Calculated properties

formula & symmetry & case & functional & remark & formation energy E$_{f}$ [eV] \\
\hline
LiSn2BiSe4 & P2/m & neutral Bi-on-Sn antisite (site 1 of 2), 32-atom cell, from the pure elements & GGA-PBEsol & - & 0.54 \\
TiWRh$_{3}$Co$_{3}$ & P-4m2 & neutral W antisite on the Co site (next to 2 Co, 6 Rh, 2 Ti and 2 W), 32-site supercell, all Δμ = 0 relative to the elemental phases & r²SCAN+rVV10 & - & 0.91 \\
InGa2AlAs4 & Amm2 & neutral Ga vacancy, 64-atom cell, from the pure elements & HSE06 & doubtful: it includes the strain energy of another functional's geometry & 4.25 \\
Mg2PdBi & P4/mmm & neutral Pd-on-Bi antisite, 32-atom cell, from the pure elements & PET-MAD-S 1.6 (machine-learned potential) & - & -1.15 \\